First-principles data

Q: What does Boltzmann equation in the hybrid HSE06 give for LaMoO$_{3}$ in Pnma (temperature: 300)?
A: The mean relative phonon linewidth at 300 K (BTE, HSE06) is 2.34 % and the off-diagonal share of the lattice thermal conductivity at 300 K in an HSE06 BTE calculation is 7.25 %.

Q: What does Boltzmann equation in the hybrid HSE06 give for Y$_{2}$CTe in R-3m (temperature: 300)?
A: The mean relative phonon linewidth at 300 K (BTE, HSE06) is 2.43 % and the off-diagonal share of the lattice thermal conductivity at 300 K in an HSE06 BTE calculation is 2.42 %.